Calculated properties

We ran r2SCAN meta-GGA on Ti3MoSiB7 (Cmcm) and found that its cell volume per atom is 9.1 Å³ per atom.
We ran the study of a defect (r²SCAN+rVV10, against HSE06's band edges) on In substituting for Sn in Sc$_2$Sn$_3$Br$_{12}$ (Ia-3d) and found that its dopant formation energy at mid-gap is 0.33 eV.
When Ba$_7$S$_3$F$_8$ (R-3m) is calculated with HSE06 hybrid DFT, the calculated minimum direct band gap is 4.65 eV.
When Cd$_3$GaS$_4$Cl (I-4) is calculated with r²SCAN+rVV10, the total magnetic moment per atom is 0.00 μB/atom.